Pm-3m TiTc(100) on Fm-3m SrS(100) by r2SCAN+rVV10 with HSE06 band edges (remark: this method failed a lab check: a barrier's change between two metals on one substrate) -> Schottky barrier to the conduction band 0.414 eV, Schottky barrier to the valence band 3.00 eV